formula	case	functional	remark	result
amorphous In-Zn oxide (In:Zn = 1:3)	In atom (bonded to 6 O; 3.74 Å from the defect) at an O vacancy with one H 4.1 Å away (charge -1; as H on metal; the missing O was bonded to 1 In and 3 Zn; the metals nearest to the vacant site are In at 1.4 Å, Zn at 1.8 Å, Zn at 2.1 Å, Zn at 2.7 Å and Zn at 3.3 Å)	r2SCAN meta-GGA	such values missed their lab check, which had only other elements; a learned potential made the glass; it may ionize in a larger cell; metals trap two of the electrons, and in HSE06 such forms are almost never as stable as charge +1	nuclear quadrupole interaction constant C_Q(¹¹⁵In) 70 MHz; η_Q 0.67
gas-phase reaction SiBr2Cl2 + HCl → SiBrCl3 + HBr	-	ωB97M-V//ωB97X-D3(BJ)	-	reaction enthalpy ΔH_r (298 K) -7.3 kJ/mol; reaction Gibbs free energy (T = 100 °C, p = 1 bar) -6.5 kJ/mol; reaction Gibbs free energy (T = 200 °C, p = 1 bar) -6.4 kJ/mol; reaction Gibbs free energy (T = 300 °C, p = 1 bar) -6.3 kJ/mol; reaction Gibbs free energy (T = 400 °C, p = 1 bar) -6.2 kJ/mol
the gas-phase dissociation CoCp(PH3) → Co(PH3) + Cp	-	CCSD(T)//ωB97X-D3(BJ)	not checked against measurements; some of this molecule's thresholds have a large triples correction; a ground state's spin is unsure	BDE at 0 K 4.44 eV
elementary step cyclo[CH(SiI)CHCHCHCH]* → (Cp)* + SiI* on Mo/Si-terminated (110) tetragonal MoSi2	-	r2SCAN+rVV10//rev-vdW-DF2	not checked against measurements	ΔE of reaction with adsorbates at infinite separation 0.29 eV
tungsten (110) (clean starting surface, added chlorine coverage 7.1 nm⁻²)	recoil ejection of W from the surface, kick along the outward normal to the W atom, which has 10 W-W and 2 W-Cl bonds to the surface and lies 1.93 Å below the highest atom, 0.85 nm² cell at 0 K, one trajectory after a recoil of 13.18 eV, the departing fragment being the kicked atoms with any ligands that hung on them, less any that have broken away	r2SCAN molecular dynamics	-	spin moment integrated in the departing fragment's atomic spheres at 157.51 fs 4.26 μB; spin moment integrated in the departing fragment's atomic spheres at 202.17 fs 4.05 μB; spin moment integrated in the departing fragment's atomic spheres at 260.22 fs 3.76 μB; spin moment integrated in the departing fragment's atomic spheres at 367.31 fs 3.96 μB
clean (101) face of TiO2 in the anatase structure	C atom (bonded to 2 H and 2 C) of intact adsorbed EtCOOH, θ = 0.86 nm⁻²	HSE06 ΔSCF on r2SCAN+rVV10 geometries	not checked against measurements	core-level C 1s binding-energy shift (relative to C bonded to 2 H and 2 C in gaseous EtCOOH) -0.26 eV
Ru(0001) surface with a (2×2) overlayer of O in hcp hollows at 0.25 ML coverage	band of the antisymmetric C-H stretch of CH3 bonded to N (mixed with the C-H stretch of CH3 bonded to N; the 3rd highest in wavenumber of 3 such; 2 modes per cell) at the reacting site after the step Hf(NMe2)4 → Hf(NMe2)3* + NMe2*, 1.0 nm² surface cell	DFT (PBEsol)	the product may have lower forms	avg. bond length (stretching bonds) 1.114 Å
reaction AlI3* → AlI2* + I* on Al-terminated θ-CuAl2(001) precovered with 1.1 iPr-amd per nm²	1.83 nm² cell, iPr-amd: N,N'-diisopropylacetamidinate	harmonic transition-state theory on RPBE//rev-vdW-DF2	the surface itself rearranges; the layer rearranges into a higher form than its reference, and a lower one may exist; may be too fast, as any rise to the separated fragments isn't counted	log10 of the rate constant of the forward reaction in s⁻¹ at 200 °C 10.0; log10 of the rate constant of the forward reaction in s⁻¹ at 300 °C 10.5; log10 of the rate constant of the forward reaction in s⁻¹ at 400 °C 10.8; log10 of the probability of reaction per impinging gas molecule at 300 °C, provided the layer does not block it 0.0